1. aqueous-phase Si-C oxidation of SiF<sub>3</sub>-CH<sub>2</sub>SiH<sub>3</sub> (cluster model of either SiC or SiCO) by HO<sub>2</sub>⁻, stepwise oxidation mechanism, 3 additional explicit waters, etchant concentration 1 mol/L: LC-ωPBE-D3(BJ)/SMD//B3LYP-D4 (remark: this method missed its lab check) complexation free energy at 25 °C (reactant complex minus separated reactants) 28.1 kJ/mol, G<sub>rel</sub> of the 1st intermediate (adduct, T = 25 °C, referenced to separated reactants) -32.1 kJ/mol, G<sub>rel</sub>(TS2) at 25 °C (Si–O bond making, isolated reactants = 0) -3.6 kJ/mol, free energy of intermediate 2 (an adduct) with respect to the isolated reactants at 25 °C -5.2 kJ/mol, Gibbs energy of the third transition state relative to the separated reactants (C-O forms, Si-C breaks, O-O breaks and H transfer, 25 °C) 105.0 kJ/mol, free energy of the product complex with respect to the isolated reactants at 25 °C -363.0 kJ/mol
2. MgO in Fm-3m, nearest-neighbor N<sub>O</sub>–N<sub>O</sub> pair, charge +2, spin 1, about D2h symmetry, nucleus: Mg with 4 O at 1.91 to 2.17 Å and 2 N at 2.01 to 2.03 Å, 2.01 Å from the atom with the most spin, mean of 2 alike: PBEsol on HSE06 geometries ²⁵Mg nuclear quadrupole coupling constant 10.1 MHz, integrated spin magnetization in the atom's Voronoi volume 0.038 electrons
3. nitrogen substituting for oxygen near the interface of amorphous HfO<sub>2</sub> on amorphous InGa<sub>3</sub>Zn<sub>2</sub>O<sub>8</sub>, d = 5.5 Å from interface 1 into a-HfO<sub>2</sub>, local coordination 4 × Hf: HSE06 (remark: one site in one model; one charge is only metastable; includes a wider rearrangement of the stack; this method missed its lab check) defect level (+2/+1) above E<sub>V</sub> of a-InGa<sub>3</sub>Zn<sub>2</sub>O<sub>8</sub> 3.02 eV, E<sub>CBM</sub>(a-InGa<sub>3</sub>Zn<sub>2</sub>O<sub>8</sub>) − ε(+2/+1) -0.16 eV, defect level (+2/+1) above E<sub>V</sub> of a-HfO<sub>2</sub> 2.49 eV, E<sub>CBM</sub>(a-HfO<sub>2</sub>) − ε(+2/+1) 3.06 eV
4. product complex of the gas-phase ligand exchange Rh(Me-amd)(CO)2 + Al(CH3)3 → Rh(CH3)(CO)2 + Al(Me-amd)(CH3)2, singlet; Me-amd: N,N'-dimethylacetamidinate: ωB97X-D3(BJ) r(Al–N) for the bond made in the reaction 1.91 angstrom, Mayer bond order of the new Al–N bond made by the reaction 0.69
5. Si-I, nearest-neighbor Ge<sub>Si</sub>–Cl<sub>i</sub> pair, spin-polarized, total moment 0 μB at charge state +1 and 1 μB at charge state 0: DD-r²SCAN (remark: the pair isn't bound at some charges; from an extrapolated curve; such values missed their lab check) relaxation energy in charge state 0, from the equilibrium geometry of charge state +1 0.06 eV, Huang–Rhys factor in charge state 0, starting from the geometry of charge state +1 4.7
6. amorphous In-Zn-O with In:Zn = 5:1, In atom (bonded to 5 O at 2.07 to 2.15 Å) (the lower in coupling of 2 such), defect-free quenched configuration #4: r²SCAN (remark: such values missed their lab check, which had only other elements; a learned potential made the glass) ¹¹⁵In quadrupolar coupling constant C_Q -102 MHz, electric field gradient asymmetry parameter 0.75
7. Ir(hfac)(CO)<sub>2</sub>(ads) → Ir(hfac)(CO)(ads) + CO(ads) on Ir(111) bearing 23.0 B atoms per square nanometre, 1.61 nm² cell, hfac: hexafluoroacetylacetonate: rev-vdW-DF2 (remark: this method missed its lab check on clean surfaces' barriers; the surface itself rearranges; the layer rearranges into a higher form than its reference, and a lower one may exist; the layer has a lower arrangement that the search missed; the search may have missed a lower arrangement of the layer) activation barrier relative to the adsorbed reactant 0.86 eV
8. amorphous In-Ga-Zn oxide (In:Ga:Zn = 5:1:6), In atom (bonded to 4 O; to 5 O without the defect; 2.48 Å from the defect) at an O vacancy (charge +2; the missing O was bonded to 3 In and 1 Ga; nearest metals In at 2.4 Å, In at 2.5 Å, Ga at 2.6 Å, In at 2.8 Å and Zn at 3.4 Å): r²SCAN (remark: not checked against measurements; a learned potential made the glass; without the cell's charged background, about 0.2 eV higher per unit of positive charge; with the core hole its sign may differ) initial-state contribution to the In 1s binding energy shift from the average over In atoms in the defect-free film 0.08 eV, defect-induced initial-state shift in the In 1s binding energy of the same atom 0.44 eV